At the hybrid DFT (HSE06) level, Ir$_2$InPb [P4/mmm] (lattice parameters set to Ir$_2$InGa values) (remark: without LO-TO splitting) shows a highest Γ-point phonon frequency of 237 1/cm.
According to DFT (PBEsol), TaRu2Ag [I-4m2] (remark: without LO-TO splitting) has a highest Γ-point phonon frequency of 228 1/cm.
At the SevenNet-l3i5 (machine-learned potential) level, CoNbVO$_6$ [P1] shows a bulk modulus B$_0$ of 84 GPa.
According to BEEF-vdW, Sr2PdSn3 [Cm] has a calculated bandgap energy of 0.00 eV.